Calculated properties

- tetragonal BaLa2PtO5 in P4/mbm, tetragonal: r²SCAN volumetric mass density 8.08 g/cc, decomposition energy ΔEd (compound minus competing phases) -41 meV/atom, E_coh per atom 6.21 eV per atom
- orthorhombic Ba3IrBi in Cmcm, orthorhombic: r2SCAN+rVV10 modulus of elasticity in shear 13 GPa, Young's modulus 33 GPa
- NaGaTe3 in Pnma: r2SCAN+rVV10 E_f -0.57 eV per atom
- cubic Hg2Ni3TeO8 in P4_332, cubic, temperature: 300: Boltzmann equation in PBEsol phonon ⟨Γ/ω⟩ at 300 K (PBEsol, BTE) 3.67 %
- orthorhombic Ca2AgNi2V2O8(AsO4) in Ibca, orthorhombic: r2SCAN+U mean free path at which the normalized cumulative κph reaches 0.5 at 300 K in r²SCAN+U BTE calculations 34.2 nm, r2SCAN+U BTE 4ph share of heat-carrying phonon scattering at T = 300 K 8.0 %
- monoclinic HfAs2O7 in P2_1/c, monoclinic: G0W0 with spin-orbit coupling calculated band gap 7.48 eV
- LiGaSiSe4 in I-4: r2SCAN+rVV10 bulk modulus K 34 GPa
- Sr3LaO4 in Pm-3m: PBEsol modulus of elasticity in shear 62 GPa, Young's modulus 156 GPa
- orthorhombic CrPd in Cmcm, orthorhombic: r²SCAN volumetric mass density 8.87 g/cc, decomposition energy ΔEd (compound minus competing phases) 108 meV/atom, E_coh per atom 3.84 eV per atom, electronic DOS g(EF) 0.83 per eV per atom
- Cs3Bi2Sb5 in P41: r2SCAN+rVV10 bulk modulus K 11 GPa
- CdZnSb2 in P21/c: Boltzmann equation in r2SCAN directionally averaged lattice thermal conductivity κL at 300 K from the r2SCAN phonon BTE 1.19 W m⁻¹ K⁻¹, lowest principal lattice thermal conductivity at 300 K from the phonon Boltzmann equation with r2SCAN force constants 1.02 W m⁻¹ K⁻¹, max-to-min anisotropy ratio of the phonon thermal conductivity at 300 K from r²SCAN BTE calculations 1.28, mean fractional phonon linewidth at T = 300 K from r²SCAN Boltzmann transport calculations 5.13 %, off-diagonal fraction κOD/κL at 300 K (BTE, r2SCAN) 12.03 %
- tetragonal CuAlOSe in P4/nmm, tetragonal: r2SCAN, from the optical spectrum intraband plasma frequency 1.97 eV
- tetragonal Cs2SnCl4 in I4/mmm, tetragonal: the Bethe-Salpeter equation for an X-ray absorption spectrum (on r2SCAN's bands) (remark: at one of Cl's 2 sites) BSE absorption cross-section at the first Cl K-edge peak 0.22 Mb
- monoclinic LaMg3Sb5Se6S6 in Cm, monoclinic: r2SCANh calculated fundamental gap including spin–orbit effects 2.16 eV, volumetric mass density 4.27 g/cc, decomposition energy ΔEd (compound minus competing phases) 45 meV/atom
- Ca2TiO4 in Fd-3m, temperature: 300: r²SCAN r2SCAN BTE lattice thermal conductivity along c at 300 K 13.12 W m⁻¹ K⁻¹
- monoclinic GaV3O9 in C2/c, monoclinic: r²SCAN cell volume per atom 15.0 Å³/atom
- cubic BiRhTe in P2_13, cubic: r²SCAN bulk modulus K 103 GPa
- tetragonal Ca4TlSn3 in P4/mmm, tetragonal: r2SCAN, for the best-conducting or the mean polarisation (remark: above a zero of ε1 at 2.92 eV that is too damped to count) lowest plasmon energy for the most conductive or the average polarisation 11.48 eV
- La3TaV2O9 in P21/c, gap: own, wavelength: 589, thickness: 50: r2SCAN+U with independent particles and r2SCAN+U's gap, at long wavelengths zero-frequency IPA refractive index n(0) 2.47, static birefringence Δn (IPA) 0.026
- tetragonal LuS2 in P4/nmm, tetragonal: vdW-DF3-opt2 magnetic moment per atom 0.00 μB per atom
- cubic PtSbAs in P2_13, cubic: r2SCAN+rVV10 volumetric mass density 10.72 g/cc, decomposition energy ΔEd (compound minus competing phases) 18 meV/atom, E_coh per atom 4.54 eV per atom
- rhombohedral Li2ScMgPbBi in R3m, rhombohedral: HSE06 E_f -0.44 eV per atom
- cubic Ni2SiO4 in Fd-3m, cubic, temperature: 300: Boltzmann equation in r2SCAN+U+rVV10 (remark: without scattering by spins) directionally averaged lattice thermal conductivity κ_lat at 300 K from r2SCAN+U with van der Waals corrections 30.9 W m⁻¹ K⁻¹, r2SCAN+U BTE phonon thermal conductivity κph in the direction of poorest heat conduction at 300 K 30.89 W m⁻¹ K⁻¹, κ_lat anisotropy ratio (max/min) at 300 K from BTE calculations using r2SCAN with a Hubbard U correction 1.00
- tetragonal CaSnBi2 in I-42d, tetragonal, temperature: 300, bands: hse06, doping: 20: Boltzmann transport in two models of scattering (r2SCAN's bands fitted to HSE06's, with spin-orbit coupling) two-signed S(300 K) -28 μV K⁻¹
- tetragonal Zn4Ga2Te5 in I4_1/amd, tetragonal: an independent-particle absorption spectrum (r2SCAN+rVV10, shifted to HSE06's gap) calculated optical absorption edge minus bandgap 0.80 eV, birefringence at a wavelength of 589 nm 0.011, RI at 589 nm 3.34
- hexagonal Zr3NiRuRhIn3 (11-21) surface in P-6, hexagonal, no spin: r²SCAN surface energy 1.50 J/m^2
- orthorhombic CuPd3O4 in Pnnm, orthorhombic: r2SCAN+U volumetric mass density 7.69 g/cc
- tetragonal HfTa3SiB3O16 in P-4m2, tetragonal: MPB, on r2SCAN with the gap of HSE06 min. wavelength for anomalous dispersion (negative β2) in a waveguide 532 nm
- MgCdSn2P4 in I-4: HSE06 calculated band gap 1.72 eV
- orthorhombic MgAl in Pmma, orthorhombic: r²SCAN cell volume per atom 18.8 Å³/atom
- cubic ScTc in Pm-3m, cubic: r²SCAN E_f -0.01 eV per atom
- hexagonal WAl2C2 in P-6m2, hexagonal: r²SCAN E_f -0.06 eV per atom